* β-Si3N4(0001) with 6.0 nm⁻² surface Si–H species and 6.0 nm⁻² NH, one impact of a neutral 25 eV Ar atom, incident along the normal, aimed at a point 0.1 Å from the highest Si atom, on a line that passes 0.90 Å from H 1.0 Å above the top and 0.10 Å from Si 0.1 Å below the top, slab at 0 K, depths below the host's highest atom, negative above it: r²SCAN molecular dynamics (remark: one trajectory, not a mean) distance from the projectile to its nearest atom (at 1.2 fs) 2.96 Å, distance from the projectile to its nearest atom (at 7.1 fs) 2.38 Å, distance from the projectile to its nearest atom (at 13 fs) 1.97 Å, distance from the projectile to its nearest atom (at 18.9 fs) 2.05 Å, distance from the projectile to its nearest atom (at 26.3 fs) 1.58 Å, distance from the projectile to its nearest atom (at 28.4 fs) 1.54 Å
* clean (100) surface of silicon with buckled dimers in a p(2×2) arrangement, one impact of a neutral 25 eV Br atom, incident along the normal, aimed at a point 0.1 Å from the highest Si atom, on a line that passes 0.10 Å from Si at the top and 1.82 Å from Si 1.4 Å below the top, slab at 0 K, depths below the host's highest atom, negative above it: r²SCAN molecular dynamics (remark: one trajectory, not a mean) distance from the projectile to its nearest atom (at 1.1 fs) 3.97 Å, distance from the projectile to its nearest atom (at 9.1 fs) 3.34 Å, distance from the projectile to its nearest atom (at 17 fs) 2.70 Å, distance from the projectile to its nearest atom (at 24.7 fs) 2.05 Å, distance from the projectile to its nearest atom (at 33 fs) 1.60 Å, distance from the projectile to its nearest atom (at 48 fs) 2.54 Å
* tetragonal α-cristobalite SiO2(101) with single silanols (4.9 per square nanometre) and 2.5 added HCl per square nanometre, one impact of a neutral 25 eV Ar atom, incident along the normal, on a line that passes 1.64 Å from O 0.3 Å below the top and 1.97 Å from H at the top, slab at 0 K, depths below the host's highest atom, negative above it: r²SCAN molecular dynamics (remark: one trajectory, not a mean) distance from the projectile to its nearest atom (at 37 fs) 2.04 Å, distance from the projectile to its nearest atom (at 43.5 fs) 2.15 Å, distance from the projectile to its nearest atom (at 54.8 fs) 1.71 Å, distance from the projectile to its nearest atom (at 90.8 fs) 2.62 Å, distance from the projectile to its nearest atom (at 165.8 fs) 2.71 Å, distance from the projectile to its nearest atom (at 285.8 fs) 2.78 Å